DFT results

Ca4(CN2)N2 (P-1) / HSE06 / net moment: 0.00 μB per atom
trigonal tellurium, (11-20) surface / r2SCAN+rVV10 / surface energy: 0.27 J/m²
Ti4N5 (P-4m2) / r2SCAN / net moment: 0.00 μB per atom
NaLiCdSnS4 (P2/m), (112) surface / band alignment (HSE06, as a correction to r2SCAN+rVV10) / margin for making hydrogen at pH 7 by HSE06: -0.52 eV / margin for making oxygen at pH 7 by HSE06: 0.63 eV / limiting margin for splitting neutral water by HSE06 at the most stable face: -0.52 eV